{"compound": "Sb3AsO2S4", "space_group": "P1", "method": "HSE", "bandgap calculated with the HSE06 hybrid functional [eV]": 1.41}
{"compound": "CrTe2Cl", "space_group": "Cmcm", "method": "HSE", "bandgap calculated with the HSE06 hybrid functional [eV]": 0.40}
{"compound": "TlBiTe2 (thallium bismuth telluride)", "space_group": "R-3m", "method": "HSE", "bandgap calculated with the HSE06 hybrid functional [eV]": 0.67}